| Crystal | Space group | Functional | Mean distance from Nb to its 5 nearest neighbours [Å] |
|---|---|---|---|
| LaAlNb$_2$O$_8$ | Cm | r2SCAN | 1.957 |
| TaNbO$_5$ | P2/m | PBE | 1.936 |